First-principles data

According to DFT (r2SCAN), orthorhombic Sn2Ga2Ag7Mg (Cmmm) has a CIE L* of 88, a redness (a*) of 0.00, a CIE 1976 b* coordinate of 0.00 and a chroma (C*ab) of 0.00.
At the DFT (r2SCAN) level, YNi2In2 (P4/nmm) shows a CIE L* of 76, a redness (a*) of 6, a CIE 1976 b* coordinate of 7 and a chroma (C*ab) of 9.
At the DFT (r2SCAN) level, monoclinic Pt2Rh2W (C2/m) shows a CIE L* of 86, a redness (a*) of -2, a CIE 1976 b* coordinate of 0.00 and a chroma (C*ab) of 2.
At the DFT (r2SCAN) level, InZr5S8 (C2/m) shows a CIE L* of 53, a redness (a*) of 3, a CIE 1976 b* coordinate of -11 and a chroma (C*ab) of 11.
At the DFT (r2SCAN) level, tetragonal PbNa4 (I4/m) shows a CIE L* of 78, a redness (a*) of 1, a CIE 1976 b* coordinate of -1 and a chroma (C*ab) of 1.
According to DFT (r2SCAN), monoclinic Pt2Pd5Ti5 (C2/m) has a CIE L* of 78, a redness (a*) of 1, a CIE 1976 b* coordinate of -1 and a chroma (C*ab) of 1.
According to DFT (r2SCAN), orthorhombic Pb2Pt3Se2 (Cmcm) has a CIE L* of 75, a redness (a*) of 1, a CIE 1976 b* coordinate of 1 and a chroma (C*ab) of 2.
At the DFT (r2SCAN) level, tetragonal Y4BSe2S (I-4m2) shows a CIE L* of 61, a redness (a*) of 3, a CIE 1976 b* coordinate of 3 and a chroma (C*ab) of 4.
At the r²SCAN+rVV10 level, monoclinic Sn4AsTe2Se (P2/m) shows a CIE L* of 88, a redness (a*) of 1, a CIE 1976 b* coordinate of 2 and a chroma (C*ab) of 2.
At the DFT (r2SCAN) level, orthorhombic CuPtSc (Cmcm) shows a CIE L* of 73, a redness (a*) of -1, a CIE 1976 b* coordinate of 2 and a chroma (C*ab) of 2.
At the DFT (r2SCAN) level, rhombohedral Sc8CSe3S3 (R-3m) shows a CIE L* of 67, a redness (a*) of 4, a CIE 1976 b* coordinate of 22 and a chroma (C*ab) of 23.
At the DFT (r2SCAN) level, cubic GaRhBa (P213) shows a CIE L* of 78, a redness (a*) of -2, a CIE 1976 b* coordinate of 5 and a chroma (C*ab) of 5.
According to DFT (r2SCAN), tetragonal Pd2MgY3 (P4/mmm) has a CIE L* of 76, a redness (a*) of 0.00, a CIE 1976 b* coordinate of 8 and a chroma (C*ab) of 8.
At the DFT (r2SCAN) level, tetragonal PtRh3Ca2Sb4 (P-4m2) shows a CIE L* of 73, a redness (a*) of 0.00, a CIE 1976 b* coordinate of 12 and a chroma (C*ab) of 12.
According to r²SCAN+rVV10, orthorhombic Bi3GaAu (Ima2) has a CIE L* of 88, a redness (a*) of 2, a CIE 1976 b* coordinate of 4 and a chroma (C*ab) of 4.
At the DFT (r2SCAN) level, tetragonal ordered SrRh2In0.5Ga1.5 (P-4m2) shows a CIE L* of 81, a redness (a*) of -1, a CIE 1976 b* coordinate of 5 and a chroma (C*ab) of 5.
According to r²SCAN+rVV10, orthorhombic BiGaBa2Sb (Pmmn) has a CIE L* of 66, a redness (a*) of 2, a CIE 1976 b* coordinate of 1 and a chroma (C*ab) of 2.
According to DFT (r2SCAN), ScZr3Ir2 (Pmc21) has a CIE L* of 74, a redness (a*) of 2, a CIE 1976 b* coordinate of 3 and a chroma (C*ab) of 3.
According to DFT (r2SCAN), cubic Ni10TiB3 (Fm-3m) has a CIE L* of 81, a redness (a*) of 3, a CIE 1976 b* coordinate of 5 and a chroma (C*ab) of 6.
At the DFT (r2SCAN) level, Ni2InGa5 (Immm) shows a CIE L* of 84, a redness (a*) of 0.00, a CIE 1976 b* coordinate of 6 and a chroma (C*ab) of 6.
At the DFT (r2SCAN) level, orthorhombic CoLuC2 (Amm2) shows a CIE L* of 66, a redness (a*) of 5, a CIE 1976 b* coordinate of -2 and a chroma (C*ab) of 5.
At the DFT (r2SCAN) level, cubic SnMnRu2 (Fm-3m) shows a CIE L* of 76, a redness (a*) of 1, a CIE 1976 b* coordinate of 0.00 and a chroma (C*ab) of 1.
According to DFT (r2SCAN), tetragonal PtFe2CrN (P4/mmm) has a CIE L* of 80, a redness (a*) of 0.00, a CIE 1976 b* coordinate of 6 and a chroma (C*ab) of 6.
According to DFT (r2SCAN), tetragonal Ir2NiMo (I4/mmm) has a CIE L* of 83, a redness (a*) of 0.00, a CIE 1976 b* coordinate of -5 and a chroma (C*ab) of 5.
At the DFT (r2SCAN) level, monoclinic Pd5Sb2Te2 (C2/m) shows a CIE L* of 83, a redness (a*) of 1, a CIE 1976 b* coordinate of 5 and a chroma (C*ab) of 5.
At the DFT (r2SCAN) level, orthorhombic ZnIr2Zr3 (Pmma) shows a CIE L* of 80, a redness (a*) of -1, a CIE 1976 b* coordinate of 6 and a chroma (C*ab) of 6.
According to DFT (r2SCAN), body-centered tetragonal Rh4ErB4 has a CIE L* of 78, a redness (a*) of -1, a CIE 1976 b* coordinate of 1 and a chroma (C*ab) of 2.
According to DFT (r2SCAN), hexagonal Rh6NbSc (P-6m2) has a CIE L* of 83, a redness (a*) of -2, a CIE 1976 b* coordinate of -2 and a chroma (C*ab) of 3.
At the DFT (r2SCAN) level, hexagonal Sn2Al3IrLa3 (P-62m) shows a CIE L* of 76, a redness (a*) of -1, a CIE 1976 b* coordinate of 0.00 and a chroma (C*ab) of 1.
According to DFT (r2SCAN), monoclinic RhZr2As (P21/m) has a CIE L* of 74, a redness (a*) of 1, a CIE 1976 b* coordinate of 0.00 and a chroma (C*ab) of 1.
According to DFT (r2SCAN), tetragonal SnIn9Y2 (P4/mmm) has a CIE L* of 92, a redness (a*) of -2, a CIE 1976 b* coordinate of 4 and a chroma (C*ab) of 5.
At the DFT (r2SCAN) level, BaMg3Zn (P21/m) shows a CIE L* of 86, a redness (a*) of 0.00, a CIE 1976 b* coordinate of 2 and a chroma (C*ab) of 2.